Relaxed structures from a DFT study of interstitial W in Bi3SbTe6 (R-3m)

They can include metastable forms and reference structures, such as a clean host or a free molecule. Learned potentials proposed many of the starting structures, and made any amorphous part.

A periodic cell (Bi18Sb6Te36W, charge -4, net moment 2 μB), relaxed in DD-RSH-CAM:
61
Lattice="-4.3691 -2.5225 -10.4233 8.7383 5.045 -10.4233 0 -15.1351 0" pbc="T T T"
Sb 4.4 -7.625 -18.762
Bi 4.358 0.026 -18.816
Te 4.417 -10.06 -17.153
Te 2.097 1.207 -17.163
Te 2.223 -6.347 -17.132
Te 4.345 -2.554 -17.085
Te 4.423 -12.565 -14.319
Te 2.197 -8.713 -14.264
Te -0.001 -5.17 -14.265
Te 4.413 -5.08 -14.33
Te 6.649 -1.268 -14.252
Te 0.053 -12.606 -14.219
Te 6.35 -8.786 -14.164
Te 2.238 -1.216 -14.244
Bi 2.279 -11.276 -12.556
Bi 2.193 -3.799 -12.587
Bi -2.224 -11.368 -12.539
Bi 6.449 -3.752 -12.476
Sb 0.115 0.06 -12.505
Bi 4.476 0.074 -12.547
Bi 6.594 -11.311 -12.409
Bi -0.036 -7.683 -12.44
Sb 4.306 -7.564 -12.446
Bi -2.126 -3.917 -12.436
Te -2.236 -13.873 -10.667
Te 2.24 -13.807 -10.678
Te -0.012 -2.612 -10.681
Te 4.358 -9.969 -10.506
Te -2.211 -6.362 -10.451
Te 6.498 -6.285 -10.466
Te -4.327 -2.5 -10.46
Te 4.31 -2.482 -10.485
Te 0.011 -10.192 -10.449
Te 2.108 -6.311 -10.362
Te 8.694 -2.554 -10.401
Te 6.549 1.257 -10.42
Bi 2.117 -8.804 -8.491
Bi -2.231 -8.952 -8.369
Bi 6.576 -8.84 -8.391
Bi 4.249 -5.007 -8.353
Bi 6.492 -1.264 -8.422
Bi 0.189 -13.18 -8.279
Sb 3.987 -12.659 -8.275
Sb -0.049 -5.003 -8.332
Bi -1.359 -0.854 -8.279
Bi 1.858 -0.895 -8.337
Te -2.21 -11.489 -6.67
Te 4.32 -7.563 -6.673
Te -0.03 -7.522 -6.699
Te -2.148 -3.763 -6.716
Te 2.05 -3.746 -6.674
W 2.313 1.183 -6.394
Te 2.384 -11.23 -6.306
Te 4.588 -0.108 -6.122
Te -0.056 -15.143 -5.681
Te -0.058 -10.07 -3.867
Te 2.118 -6.236 -3.824
Te 2.272 -13.813 -3.658
Te -0.094 -2.694 -3.742
Bi -0.098 -12.495 -1.991
Sb -0.043 -5.083 -1.992

A periodic cell (Bi18Sb6Te36W, charge -4), relaxed in DD-RSH-CAM:
61
Lattice="-4.3691 -2.5225 -10.4233 8.7383 5.045 -10.4233 0 -15.1351 0" pbc="T T T"
Bi 4.357 0.032 -18.807
Sb 4.383 -7.63 -18.735
Te 2.101 -13.915 -17.165
Te 4.401 -10.044 -17.148
Te 2.207 -6.332 -17.14
Te 4.322 -2.569 -17.093
Te 2.2 -8.731 -14.275
Te -0.018 -5.127 -14.275
Te 4.401 -5.105 -14.321
Te 6.672 -1.289 -14.291
Te 4.425 2.552 -14.307
Te 0.065 -12.599 -14.222
Te 6.363 -8.802 -14.158
Te 2.231 -1.206 -14.246
Bi 2.282 -11.27 -12.551
Bi 2.189 -3.777 -12.592
Bi 4.503 0.053 -12.559
Sb 0.119 -15.058 -12.499
Bi -2.23 -11.366 -12.547
Bi -0.04 -7.684 -12.475
Bi 6.45 -3.75 -12.501
Sb 4.313 -7.564 -12.437
Bi -2.129 -3.908 -12.402
Bi 6.614 3.814 -12.406
Te -2.235 -13.851 -10.681
Te 0.005 -2.604 -10.674
Te 2.269 1.302 -10.701
Te 0.005 -10.17 -10.475
Te 4.375 -10.001 -10.504
Te 6.476 -6.275 -10.452
Te 4.333 -2.509 -10.523
Te 6.572 1.246 -10.462
Te -2.209 -6.386 -10.44
Te 2.132 -6.338 -10.389
Te -4.337 -2.506 -10.442
Te 8.682 -2.53 -10.41
Bi 2.127 -8.83 -8.513
Bi -2.247 -8.957 -8.374
Bi 6.576 -8.831 -8.38
Bi 4.237 -5.018 -8.357
Bi 6.445 -1.235 -8.417
Bi 0.196 -13.151 -8.304
Sb 3.95 -12.75 -8.274
Sb -0.075 -5.005 -8.318
Bi 1.888 -0.868 -8.324
Bi -1.281 -0.792 -8.27
Te -2.213 -11.501 -6.671
Te 4.301 -7.565 -6.672
Te -0.018 -7.531 -6.723
Te -2.15 -3.802 -6.702
Te 2.038 -3.729 -6.684
Te 2.377 -11.228 -6.267
W 2.228 1.236 -6.303
Te 4.535 -0.016 -6.118
Te -0.01 -0.016 -5.667
Te -0.039 -10.095 -3.881
Te 2.125 -6.244 -3.859
Te -0.074 -2.703 -3.725
Te 2.259 -13.813 -3.585
Bi -0.095 -12.494 -1.974
Sb -0.022 -5.107 -2.003

A periodic cell (Bi18Sb6Te36W, charge -1, net moment 3 μB), relaxed in DD-RSH-CAM:
61
Lattice="-4.3691 -2.5225 -10.4233 8.7383 5.045 -10.4233 0 -15.1351 0" pbc="T T T"
Sb 4.358 -7.592 -18.802
Bi 4.327 -0.05 -18.799
Te 4.338 -10.021 -17.097
Te 2.237 -6.329 -17.104
Te 4.38 -2.532 -17.042
Te 2.245 1.294 -16.888
Te -0.005 -12.788 -14.269
Te 2.034 -1.174 -14.271
Te 4.459 2.573 -14.26
Te 2.255 -8.807 -14.199
Te 6.533 -8.767 -14.18
Te 0 -5.11 -14.244
Te 4.35 -5.081 -14.201
Te 6.606 -1.207 -14.199
Bi 2.253 -11.358 -12.506
Bi -2.226 -11.334 -12.467
Bi 0.004 -7.608 -12.494
Bi -2.118 -3.795 -12.49
Bi 2.177 -3.827 -12.466
Bi 6.522 -3.76 -12.494
Bi 4.397 0.063 -12.506
Sb 4.391 -7.593 -12.421
Bi 6.602 3.812 -12.448
Sb 0.092 0.053 -12.327
Te 4.361 -10.062 -10.482
Te 2.205 -6.292 -10.454
Te 2.142 1.236 -10.451
Te 6.574 1.239 -10.483
Te -2.176 -13.859 -10.371
Te 0.022 -10.15 -10.429
Te -2.184 -6.288 -10.445
Te 6.569 -6.315 -10.445
Te -4.333 -2.501 -10.418
Te 0.016 -2.523 -10.37
Te 4.327 -2.472 -10.427
Bi -2.194 -8.848 -8.382
Bi 2.181 -8.771 -8.447
Bi 6.489 -8.841 -8.375
Sb -0.028 -5.043 -8.378
Bi 4.347 -5.042 -8.382
Bi -2.179 -1.257 -8.377
Bi 6.604 -1.295 -8.448
Bi -0.037 -12.662 -8.347
Bi 2.121 -1.269 -8.346
Sb 4.268 2.462 -8.182
Te 0.007 -7.512 -6.68
Te -2.141 -3.844 -6.671
Te -2.259 -11.369 -6.643
Te 4.366 -7.55 -6.62
Te 2.131 -3.84 -6.642
Te 2.126 -11.29 -6.529
Te 4.395 -0.081 -6.533
Te -0.021 -0.011 -6.543
W 4.371 2.523 -5.455
Te 2.297 -13.805 -3.883
Te -0.053 -10.061 -3.823
Te 2.145 -6.303 -3.778
Te 0.043 -2.571 -3.756
Bi 0.022 -12.549 -2.066
Sb -0.011 -5.013 -1.999
Te 0.023 -7.557 -0.031

A periodic cell (Bi18Sb6Te36W, charge -1, net moment 1 μB), relaxed in DD-RSH-CAM:
61
Lattice="-4.3691 -2.5225 -10.4233 8.7383 5.045 -10.4233 0 -15.1351 0" pbc="T T T"
Sb 4.348 -7.589 -18.796
Bi 4.322 -0.033 -18.802
Te 4.341 -10.017 -17.097
Te 2.217 -6.319 -17.086
Te 4.386 -2.525 -17.024
Te 2.244 1.296 -16.909
Te 0.028 -12.874 -14.263
Te 1.973 -1.106 -14.262
Te 2.267 -8.804 -14.175
Te 6.517 -8.746 -14.189
Te 0.013 -5.105 -14.237
Te 4.348 -5.08 -14.216
Te 6.617 -1.202 -14.175
Te 4.44 2.563 -14.208
Bi 2.25 -11.354 -12.482
Bi -2.218 -11.335 -12.506
Bi -0.009 -7.606 -12.487
Bi -2.122 -3.786 -12.495
Bi 2.182 -3.821 -12.505
Bi 6.516 -3.771 -12.487
Bi 4.399 0.059 -12.482
Bi 6.624 3.825 -12.474
Sb 4.399 -7.579 -12.413
Sb 0.067 0.039 -12.29
Te -4.334 -10.093 -10.462
Te 4.379 -10.067 -10.493
Te 2.2 -6.274 -10.462
Te 6.579 1.258 -10.493
Te -2.207 -13.855 -10.354
Te 0.028 -10.141 -10.413
Te -2.179 -6.274 -10.448
Te 6.584 -6.317 -10.449
Te 0.005 -2.551 -10.354
Te -4.344 -2.508 -10.428
Te 4.339 -2.473 -10.413
Te 2.137 1.234 -10.434
Bi -0.046 -12.659 -8.374
Bi 6.502 -8.852 -8.379
Bi -2.196 -8.847 -8.381
Bi 2.203 -8.742 -8.415
Sb -0.03 -5.051 -8.373
Bi 4.348 -5.046 -8.381
Bi -2.195 -1.268 -8.372
Bi 2.12 -1.279 -8.375
Bi 6.639 -1.289 -8.416
Sb 4.255 2.456 -8.196
Te -2.267 -11.371 -6.657
Te 0.006 -7.532 -6.663
Te -2.137 -3.845 -6.674
Te 2.127 -3.845 -6.657
Te 2.128 -11.298 -6.559
Te 4.374 -7.552 -6.6
Te 4.387 -0.075 -6.561
Te -0.014 -0.007 -6.583
W 4.332 2.501 -5.5
Te 2.318 1.339 -3.878
Te -0.046 -10.049 -3.812
Te 2.144 -6.307 -3.794
Te 0.053 -2.595 -3.766
Bi 0.029 -12.557 -2.071
Sb 0.005 -5.013 -1.99

A periodic cell (Bi18Sb6Te36W, charge +1, net moment 1 μB), relaxed in DD-RSH-CAM:
61
Lattice="-4.3691 -2.5225 -10.4233 8.7383 5.045 -10.4233 0 -15.1351 0" pbc="T T T"
Sb 4.355 -7.572 -18.791
Bi 4.387 -0.074 -18.84
Te 4.346 -10.02 -17.099
Te 2.241 -6.307 -17.131
Te 4.397 -2.529 -17.05
Te 2.233 1.287 -16.979
Te 0.016 -12.794 -14.209
Te 2.262 -8.825 -14.183
Te 6.52 -8.768 -14.185
Te 0.001 -5.101 -14.24
Te 4.346 -5.078 -14.185
Te 2.036 -1.154 -14.211
Te 6.595 -1.194 -14.183
Te 4.427 2.554 -14.245
Bi 2.277 -11.352 -12.478
Bi -2.236 -11.342 -12.492
Bi 0.025 -7.622 -12.493
Bi -2.126 -3.827 -12.485
Bi 2.167 -3.831 -12.493
Bi 6.52 -3.735 -12.493
Bi 4.414 0.079 -12.478
Bi 6.609 3.815 -12.477
Sb 4.385 -7.598 -12.426
Sb 0.054 0.031 -12.267
Te 4.379 -10.062 -10.479
Te 6.581 1.255 -10.479
Te -2.18 -13.869 -10.388
Te 0.022 -10.129 -10.421
Te -2.183 -6.29 -10.439
Te 2.193 -6.299 -10.443
Te 6.568 -6.313 -10.438
Te -4.347 -2.509 -10.434
Te 0.006 -2.521 -10.388
Te 4.346 -2.484 -10.42
Te 2.146 1.239 -10.439
Bi -0.063 -12.686 -8.376
Bi -2.184 -8.863 -8.392
Bi 2.222 -8.761 -8.434
Bi 6.498 -8.777 -8.415
Sb -0.011 -5.055 -8.368
Bi 4.34 -5.026 -8.392
Bi -2.196 -1.268 -8.359
Bi 2.09 -1.278 -8.374
Bi 6.632 -1.262 -8.435
Sb 4.296 2.481 -8.182
Te -2.243 -11.381 -6.66
Te 0.027 -7.518 -6.708
Te -2.135 -3.838 -6.675
Te 2.129 -3.82 -6.66
Te -0.026 -15.148 -6.57
Te 4.377 -7.537 -6.626
Te 2.111 -11.311 -6.536
Te 4.371 -0.083 -6.536
W 4.341 2.507 -5.431
Te 2.275 -13.819 -3.835
Te -0.044 -10.064 -3.818
Te 2.144 -6.309 -3.761
Te 0.034 -2.584 -3.761
Bi -0.009 -12.54 -2.059
Sb -0.019 -5.017 -2.003
Te 0.01 -7.564 -0.019
